formula & case & theory & remark & energy change from the bare film (per pair of charges put on the faces, taking up HF and giving off H2O, negative if favorable) [eV] \\
\hline
free-standing (001) slab of polar orthorhombic (Pca21) Hf$_{0.5}$Zr$_{0.5}$O$_2$ with 6 cation layers & [001] polar axis, alternating Hf/Zr cation planes, F⁻ adsorption on the positive face and F-for-O substitution on the negative face, 3 of each per 53 Å² (1×2) cell & r2SCAN+rVV10 & not checked against measurements; includes the effect of the field from its faces' net charge; it may have no barrier to the lower form; rough, as the bare film leaves this phase; only metastable & -2.732 \\